Simulation summary

Calculations on NbTiGe (space group I4/mmm) (on the lattice of NbNiGe) with DFT (PBEsol) yield a mean density of states in a window of roughly ±0.2 eV centred on E<sub>F</sub> of 0.756 states/eV per atom, a polarization-averaged intraband plasma energy of 3.960 eV, an unscreened plasma energy in the basal plane of 4.046 eV, a Drude ħω_p (c-axis component) of 3.780 eV, a (ρλ)_avg over directions of 11.27 10⁻¹⁶ Ω m² and a ρ<sub>0λ</sub> within the basal plane of 10.80 10⁻¹⁶ Ω m².